BaAl2Si2 (space group Cmcm), (100) surface, ending in BaAl2Si2 over BaAl2Si2
functional: r2SCAN
Ba surface-atom displacement along the outward normal, referenced to the slab center: 0.12 Å
Al surface-atom displacement along the outward normal, referenced to the slab center: -0.12 Å
Si surface-atom displacement along the outward normal, referenced to the slab center: -0.02 Å

Ir₂CuO₆ (space group P4₂/mnm, no. 136), (001) slab, outermost layer a half layer of CuO₂, subsurface IrO₂
functional: r2SCAN
O surface-atom displacement along the outward normal, referenced to the slab center: -0.11 Å
Cu surface-atom displacement along the outward normal, referenced to the slab center: -0.14 Å

Ba2ZnO2F2 (space group I4/mmm), (001) surface, ending in F over Ba
functional: r2SCAN
F surface-atom displacement along the outward normal, referenced to the slab center: -0.10 Å

ordered SbTe₀.₅Se₂.₅ (space group Cmcm, no. 63), (110) slab, outermost layer 2 Se, subsurface Sb₂Te
functional: r²SCAN+rVV10
Se surface-atom displacement along the outward normal, referenced to the slab center: 0.17 Å

SmIrSb (space group Pnma), (101) surface, ending in Sm over SmIr
functional: r2SCAN
Sm surface-atom displacement along the outward normal, referenced to the slab center: -0.22 Å

Sn₂BaO₃ (space group C2/c, no. 15), (010) slab, outermost layer 2 Sn, subsurface 2 O
functional: r2SCAN
Sn surface-atom displacement along the outward normal, referenced to the slab center: 0.19 Å

wolframite-type gallium tantalate (space group P2/c, no. 13), (111) slab, outermost layer O, subsurface O and O
functional: r2SCAN
O surface-atom displacement along the outward normal, referenced to the slab center: -0.07 Å

PdSO₄ (palladium(II) sulfate) (space group C2/c, no. 15), (111̄) slab, outermost layer O, subsurface SO
functional: r2SCAN
O surface-atom displacement along the outward normal, referenced to the slab center: -0.64 Å

Pd₅B₂ (space group C2/c, no. 15), (110) slab, outermost layer a half layer of Pd, subsurface PdB
functional: r2SCAN
Pd surface-atom displacement along the outward normal, referenced to the slab center: -0.14 Å

HgP₂ (space group Pna2₁, no. 33), (010) slab, outermost layer P, subsurface Hg
functional: r2SCAN
P surface-atom displacement along the outward normal, referenced to the slab center: -0.57 Å

SnGaBa₂As (space group P2₁/m, no. 11), (100) slab, outermost layer As, subsurface Ba
functional: r²SCAN+rVV10
As surface-atom displacement along the outward normal, referenced to the slab center: 0.17 Å

BeB₂C₂ (space group Pmmn, no. 59), (010) slab, outermost layer Be, subsurface B₄C₄
functional: r2SCAN
Be surface-atom displacement along the outward normal, referenced to the slab center: -0.25 Å

MoSr₂O₄ (space group Pbca, no. 61), (100) slab, outermost layer a half layer of O, subsurface Sr₂MoO₂
functional: r²SCAN+U
O surface-atom displacement along the outward normal, referenced to the slab center: -0.26 Å

PdTl₂Se₂ (space group Pbam, no. 55), (010) slab, outermost layer Tl, subsurface Se
functional: r²SCAN+rVV10
Tl surface-atom displacement along the outward normal, referenced to the slab center: -0.12 Å

PuBr3-type dysprosium(III) chloride, (010) slab, outermost layer Cl, subsurface 2 Cl
functional: r²SCAN+rVV10
Cl surface-atom displacement along the outward normal, referenced to the slab center: 0.02 Å

CsCl-type RuTi, (111) slab, outermost layer a half layer of Ru, subsurface Ti
functional: r2SCAN
Ru surface-atom displacement along the outward normal, referenced to the slab center: -0.34 Å

W₂Ba₃O₉ (space group R3̄c, no. 167), (112̄0) slab, outermost layer Ba₃O₂, subsurface O
functional: r2SCAN
O surface-atom displacement along the outward normal, referenced to the slab center: -0.04 Å

cubic cesium germanium tribromide, (111) slab, outermost layer a half layer of Ge, subsurface CsBr₃
functional: r²SCAN+rVV10
Ge surface-atom displacement along the outward normal, referenced to the slab center: 0.15 Å

Al₂Ge₂O₇ (space group C2/c, no. 15), (110) slab, outermost layer a half layer of Ge₂O₂, subsurface O
functional: r2SCAN
Ge surface-atom displacement along the outward normal, referenced to the slab center: -0.78 Å
O surface-atom displacement along the outward normal, referenced to the slab center: -0.11 Å

PtSnTe (space group Pca21), (100) surface, ending in SnTe over 2 Pt
functional: r2SCAN
Te surface-atom displacement along the outward normal, referenced to the slab center: 0.06 Å
Sn surface-atom displacement along the outward normal, referenced to the slab center: -0.28 Å

SnIr₂LaP (space group P4/nmm, no. 129), (101) slab, outermost layer La, subsurface IrP
functional: r2SCAN
La surface-atom displacement along the outward normal, referenced to the slab center: -0.24 Å

Ga₄Sm₉ (space group I4/m, no. 87), (100) slab, outermost layer a half layer of Sm, subsurface Sm and SmGa
functional: r2SCAN
Sm surface-atom displacement along the outward normal, referenced to the slab center: -0.28 Å

Mg2C (space group Fm-3m), (110) surface, ending in Mg2C over Mg2C
functional: r2SCAN
Mg surface-atom displacement along the outward normal, referenced to the slab center: 0.02 Å
C surface-atom displacement along the outward normal, referenced to the slab center: -0.14 Å

Ga2GeO5 (space group Pnnm), (011) surface, ending in O over GaO2
functional: r2SCAN
O surface-atom displacement along the outward normal, referenced to the slab center: 0.17 Å